First-principles data

At the GGA-PBEsol level, SrAl4O7 (C2/c, no. 15) (+2% [010] uniaxial strain, lateral dimensions fixed) shows a calculated energy gap of 3.6 eV. Experiment gives SrAl4O7 (C2/c) an optical gap of 5.11 eV (powder, doped with 15% Dy3+, combustion synthesis, UV absorption).